Calculated properties

According to DD-RSH-CAM, a Re substitutional on Hf in 1T-HfS₂ (P-3m1) has a highest thermodynamically stable charge state of 0.00 e and a lowest value of q among the stable charge states of -1 e.
According to r2SCAN+rVV10 with HSE06 band edges, a Zr substitutional on Sb in monoclinic BiSbTe₃ (P2/m) (ordered alloy) (remark: a further charge may be stable; this method missed its lab check) has a highest thermodynamically stable charge state of 1 e and a lowest value of q among the stable charge states of 0.00 e.
At the r2SCAN with HSE06 band edges level, a Pb substitutional on Ti in tetragonal TiBaO₃ (remark: the perfect host is probably unstable at 0 K) shows a highest thermodynamically stable charge state of 0.00 e and a lowest value of q among the stable charge states of -2 e.